First-principles data

triclinic Cl3H4Si2 (#1)
functional: r²SCAN+D4
volume: 19.2 Å³ per atom

triclinic O4Rb4Sn (#2)
functional: DFT-PBE
formation energy: -1.45 eV per atom

trigonal AgCuFeNaO4 (#156)
functional: r²SCAN+U
density: 5.82 g/cm³
energy above competing phases: 16 meV/atom

cubic C3NTa4 (#221)
functional: DFT (r2SCAN)
formation energy: -0.77 eV per atom

Mo2ZnN (P-6m2)
functional: DFT (r2SCAN)
shear modulus: 103 GPa
Young's modulus: 269 GPa

tetragonal FMg2N (#141)
functional: the RPA on formation and cohesion (on PBEsol's orbitals)
cohesive energy by the RPA: 4.00 eV per atom
formation energy by the RPA: -1.96 eV per atom

SbOF (Aem2)
functional: DFT (r2SCAN)
net magnetic moment: 0.00 μB per atom

rhombohedral NaO3Sb (#167), compare: structure
functional: RPBE
band gap in RPBE: 0.98 eV
lab value: NaO3Sb (ilmenite, R-3): band gap 3.6 eV

rhombohedral O8Rb3Ru2 (#166)
functional: DFT (r2SCAN)
formation energy: -1.39 eV per atom

trigonal BFO (#156)
functional: r²SCAN+D4
density: 3.16 g/cm³

RbCoCrCl6 (Cm)
functional: r²SCAN+U
density: 3.08 g/cm³
energy above competing phases: 147 meV/atom

rhombohedral Cl3Fe (#167)
functional: r²SCAN+U
formation energy: -0.96 eV per atom
lab value: Cl3Fe (R-3): formation enthalpy -399 kJ/mol (298 K)